Crystal & Method & Remark & Activation barrier from the adsorbed reactant [eV] \\
\hline
the reaction CCO* → C2* + O* on Ru(10-15) & r2SCAN+rVV10//rev-vdW-DF2 & the same calculation in rev-vdW-DF2 missed its lab check & 1.22 \\